Mg<sub>5</sub>ZnO<sub>6</sub> (P2/m), strained +2.25% in shear between [001] and [100] / DFT-PBE / mean nearest-neighbor separation: 2.116 Å / distance from magnesium to the closest atom in its first coordination shell: 2.104 Å / first-shell Mg bond distance (max.): 2.161 Å
SnSSe, isolated sheet / DFT-PBEsol / mean nearest-neighbor separation: 2.626 Å / thickness t measured between outermost atomic centres: 3.063 Å / unit-cell edge length a: 3.724 Å / average nearest-neighbor distance at the 6-coordinate Sn site: 2.640 Å
ZrNbCN (R3m), in the TiNbCN lattice / DFT-PBEsol / mean nearest-neighbor separation: 2.151 Å / average nearest-neighbor distance at the 6-coordinate Zr site: 2.194 Å
Ru<sub>3</sub>MnO<sub>8</sub> (C2/m), under biaxial strain of +3% in the (001) plane, other dimensions fixed / DFT-PBE / mean nearest-neighbor separation: 1.979 Å / distance from oxygen to the closest atom in its first coordination shell: 1.973 Å / first-shell O bond distance (max.): 2.037 Å
LiBiI<sub>4</sub> (Imma), under biaxial strain of +1% in the (001) plane, other dimensions fixed / DFT-r2SCAN / mean nearest-neighbor separation: 3.056 Å / distance from bismuth to the closest atom in its first coordination shell: 3.067 Å / first-shell Bi bond distance (max.): 3.129 Å
In<sub>2</sub>SeS (P-6m2), under biaxial strain of +1.6% in the (0001) plane, other dimensions fixed / PBE+D3(BJ) / mean nearest-neighbor separation: 2.609 Å / distance from indium to the closest atom in its first coordination shell: 2.565 Å / first-shell In bond distance (max.): 2.802 Å
InGa<sub>2</sub>TiSb<sub>4</sub> (Pmm2), in the InGa<sub>2</sub>AlSb<sub>4</sub> lattice / DFT-PBEsol / mean nearest-neighbor separation: 2.675 Å / average nearest-neighbor distance at the 4-coordinate Ti site: 2.681 Å
TiAu (Pm-3m), in the TiPd lattice / DFT-PBEsol / mean nearest-neighbor separation: 2.714 Å / average nearest-neighbor distance at the 8-coordinate Au site: 2.714 Å